[r2SCAN+rVV10] hexagonal MoAl5(10-10) surface (#182), thickness t = 12.8 Å: mean density of states in a window of roughly ±0.2 eV centred on EF = 0.321 states/eV per atom
[WC] GeSi13 (P1), In substituting for Si (site 2 of 13), 1 in 26: calculated gap between the highest occupied and lowest unoccupied levels = 0.000 eV